{"compound": "BaMg3Ge2", "space_group": "C2/m", "system": "partner: Al(111)", "method": "a learned potential, on a structure that it relaxed and DFT didn't", "W_ad on Al(111) (MLIP energies and geometry, not DFT-relaxed) [J/m^2]": 1.40}